Within r2SCAN, Y3Mg4Ni4 (Immm, #71) is found to have an occupation n_4d per Y atom of 2.4, an occupied Y 4d band centre relative to EF of -1.99 eV, an occupation n_3d per Ni atom of 9.0 and an occupied Ni 3d band centre relative to EF of -1.67 eV.
Cu6PS5Br (R3c, #161) was studied in r2SCAN, where its occupation n_3d per Cu atom equals 9.8, its occupied Cu 3d band centre relative to the VBM equals -1.96 eV, its occupation n_3p per P atom equals 2.9, its occupation n_3p per S atom equals 4.7, its occupied S 3p band centre relative to the VBM equals -4.80 eV and its occupation n_4p per Br atom equals 5.6.
Within r²SCAN+rVV10, Sr3Cu (P6_3/mcm, #193) is found to have an occupation n_3d per Cu atom of 9.9 and an occupied Cu 3d band centre relative to EF of -3.10 eV.
Within r²SCAN+U, Ag(VO)2(PO4)2 (P21/c) is found to have an occupation n_2p per O atom of 4.9 and an occupied O 2p band centre relative to the VBM of -4.33 eV.
Rh2IrZn8 (Immm, #71) was studied in r2SCAN, where its occupation n_4d per Rh atom equals 8.9, its occupied Rh 4d band centre relative to EF equals -2.34 eV, its occupation n_5d per Ir atom equals 8.6, its occupied Ir 5d band centre relative to EF equals -2.74 eV, its occupation n_3d per Zn atom equals 10 and its occupied Zn 3d band centre relative to EF equals -7.42 eV.
Within r2SCAN, Zr3Pd3In2Al (Amm2, #38) is found to have an occupation n_5p per In atom of 2.4, an occupied In 5p band centre relative to EF of -2.82 eV, an occupation n_3p per Al atom of 2.3 and an occupied Al 3p band centre relative to EF of -2.99 eV.
Within r2SCAN, ScRhCuGa (F-43m, #216) is found to have an occupation n_4s per Ga atom of 1.2, an occupied Ga 4s band centre relative to EF of -7.20 eV, an occupation n_4p per Ga atom of 2.6 and an occupied Ga 4p band centre relative to EF of -3.26 eV.
CsRbPdBr4 (Pmmm, #47) was studied in r²SCAN+rVV10, where its occupation n_4p per Br atom equals 5.5 and its occupied Br 4p band centre relative to the VBM equals -1.76 eV.
Cu2AlCrO4 (P-3m1, #164) was studied in r²SCAN+U, where its occupation n_3d per Cu atom equals 9.6, its occupied Cu 3d band centre relative to the VBM equals -1.68 eV, its occupation n_3p per Al atom equals 0.7, its occupied Al 3p band centre relative to the VBM equals -5.88 eV, its occupation n_3d per Cr atom equals 4.1 and its occupied Cr 3d band centre relative to the VBM equals -3.07 eV.
Ba2CeMoO6 (I4/m) was studied in r²SCAN+U, where its occupation n_5p per Ba atom equals 5.9, its occupied Ba 5p band centre relative to the VBM equals -12.19 eV, its occupation n_5d per Ce atom equals 1.5, its occupied Ce 5d band centre relative to the VBM equals -3.84 eV, its occupation n_4f per Ce atom equals 0.9 and its occupied Ce 4f band centre relative to the VBM equals -2.47 eV.
YScPtAu (P4mm, #99) was studied in r2SCAN, where its occupation n_5d per Au atom equals 9.6 and its occupied Au 5d band centre relative to EF equals -5.17 eV.
Within r2SCAN, CrMn2 (P6_3/mmc, #194) is found to have an occupation n_3d per Cr atom of 5.0, an occupied Cr 3d band centre relative to EF of -2.10 eV, an occupation n_3d per Mn atom of 5.7 and an occupied Mn 3d band centre relative to EF of -3.26 eV.
Within r2SCAN, ZrTi2Ni2Pd2As4 (Pm) is found to have an occupation n_4d per Pd atom of 9.2, an occupied Pd 4d band centre relative to EF of -3.80 eV, an occupation n_4s per As atom of 1.6, an occupied As 4s band centre relative to EF of -12.16 eV, an occupation n_4p per As atom of 3.8 and an occupied As 4p band centre relative to EF of -4.27 eV.
Sr3Pt2Al9 (Immm, #71) was studied in r2SCAN, where its occupation n_5d per Pt atom equals 9.1, its occupied Pt 5d band centre relative to EF equals -3.94 eV, its occupation n_3p per Al atom equals 2.4 and its occupied Al 3p band centre relative to EF equals -2.94 eV.
Within r2SCAN, La2RhAg (P21/m) is found to have an occupation n_4d per Ag atom of 9.8 and an occupied Ag 4d band centre relative to EF of -5.32 eV.
Within r2SCAN, Cu10Zn2Sb4S13 (I-42m) is found to have an occupation n_3d per Cu atom of 9.7, an occupied Cu 3d band centre relative to the VBM of -1.96 eV, an occupation n_3d per Zn atom of 10, an occupied Zn 3d band centre relative to the VBM of -7.97 eV, an occupation n_5s per Sb atom of 1.8 and an occupied Sb 5s band centre relative to the VBM of -9.32 eV.
Within r2SCAN, Sc6CoP2 (P-62m, #189) is found to have an occupation n_3d per Sc atom of 1.9, an occupied Sc 3d band centre relative to EF of -1.77 eV, an occupation n_3d per Co atom of 7.9, an occupied Co 3d band centre relative to EF of -1.94 eV, an occupation n_3p per P atom of 4.1 and an occupied P 3p band centre relative to EF of -3.69 eV.
Within r²SCAN+rVV10, AgZnBr3 (C2/m, #12) is found to have an occupation n_4d per Ag atom of 9.9, an occupied Ag 4d band centre relative to the VBM of -2.33 eV, an occupation n_3d per Zn atom of 10, an occupied Zn 3d band centre relative to the VBM of -6.46 eV, an occupation n_4p per Br atom of 5.6 and an occupied Br 4p band centre relative to the VBM of -2.62 eV.
Within r²SCAN+rVV10, Cs2EuSnCl6 (Fm-3m, #225) is found to have an occupation n_5p per Cs atom of 6.0, an occupied Cs 5p band centre relative to the VBM of -10.51 eV, an occupation n_5d per Eu atom of 1.0, an occupied Eu 5d band centre relative to the VBM of -5.65 eV, an occupation n_4f per Eu atom of 7.0 and an occupied Eu 4f band centre relative to the VBM of -0.08 eV.
Within r2SCAN, Sr2LaGe6 (P6/mmm, #191) is found to have an occupation n_4p per Ge atom of 2.9 and an occupied Ge 4p band centre relative to EF of -3.11 eV.
Within r2SCAN, Sc2ZnN (Cmcm, #63) is found to have an occupation n_3d per Sc atom of 1.8, an occupied Sc 3d band centre relative to EF of -2.37 eV, an occupation n_3d per Zn atom of 9.9, an occupied Zn 3d band centre relative to EF of -7.19 eV, an occupation n_2p per N atom of 4.2 and an occupied N 2p band centre relative to EF of -4.15 eV.
Sc2NiGa5 (I4/mmm, #139) was studied in r2SCAN, where its occupation n_4p per Ga atom equals 2.2 and its occupied Ga 4p band centre relative to EF equals -3.63 eV.
BaSrLaBiO6 (P-1) was studied in r2SCAN, where its occupation n_6s per Bi atom equals 1.0, its occupied Bi 6s band centre relative to the VBM equals -7.84 eV, its occupation n_6p per Bi atom equals 1.1, its occupied Bi 6p band centre relative to the VBM equals -3.25 eV, its occupation n_2p per O atom equals 5.0 and its occupied O 2p band centre relative to the VBM equals -1.22 eV.
Ce2ReAl3 (P6_3/mmc, #194) was studied in r2SCAN, where its occupation n_3p per Al atom equals 2.1 and its occupied Al 3p band centre relative to EF equals -2.77 eV.
Within r²SCAN+U, FeScTeO6 (P4_2nm, #102) is found to have an occupation n_5p per Te atom of 1.2, an occupied Te 5p band centre relative to the VBM of -5.68 eV, an occupation n_2p per O atom of 5.1 and an occupied O 2p band centre relative to the VBM of -2.69 eV.
Ba2ZnBi2 (Cmc21) was studied in r²SCAN+rVV10, where its occupation n_6p per Bi atom equals 4.7 and its occupied Bi 6p band centre relative to the VBM equals -1.60 eV.
K4Ac3NpTe8 (R-3m, #166) was studied in r²SCAN+rVV10, where its occupation n_3p per K atom equals 6.0, its occupied K 3p band centre relative to the VBM equals -13.87 eV, its occupation n_6d per Ac atom equals 1.9, its occupation n_5f per Ac atom equals 0.4, its occupied Ac 5f band centre relative to the VBM equals -2.37 eV and its occupation n_6d per Np atom equals 1.9.
CsCrP2Se5S2 (C2, #5) was studied in r²SCAN+rVV10, where its occupation n_5p per Cs atom equals 6.0, its occupied Cs 5p band centre relative to the VBM equals -7.79 eV, its occupation n_3d per Cr atom equals 4.7, its occupied Cr 3d band centre relative to the VBM equals -1.82 eV, its occupation n_3p per P atom equals 2.9 and its occupation n_4p per Se atom equals 4.4.
Within r²SCAN+rVV10, C13H23N3O3 (P1, #1) is found to have an occupation n_2p per C atom of 2.8, an occupied C 2p band centre relative to the VBM of -4.68 eV, an occupation n_1s per H atom of 0.7, an occupied H 1s band centre relative to the VBM of -4.97 eV, an occupation n_2p per O atom of 4.7 and an occupied O 2p band centre relative to the VBM of -2.64 eV.
Within r2SCAN, SrMgGa2 (Pnma) is found to have an occupation n_4s per Ga atom of 1.3, an occupied Ga 4s band centre relative to EF of -6.19 eV, an occupation n_4p per Ga atom of 2.9 and an occupied Ga 4p band centre relative to EF of -1.97 eV.
Ca2NI (P63/mmc) was studied in r2SCAN, where its occupation n_2p per N atom equals 4.9, its occupied N 2p band centre relative to the VBM equals -0.42 eV, its occupation n_5p per I atom equals 5.7 and its occupied I 5p band centre relative to the VBM equals -3.01 eV.
Ti4CuZn3 (P4/mmm, #123) was studied in r2SCAN, where its occupation n_3d per Ti atom equals 3.1, its occupied Ti 3d band centre relative to EF equals -1.44 eV, its occupation n_3d per Cu atom equals 9.7, its occupied Cu 3d band centre relative to EF equals -3.27 eV, its occupation n_3d per Zn atom equals 9.9 and its occupied Zn 3d band centre relative to EF equals -7.20 eV.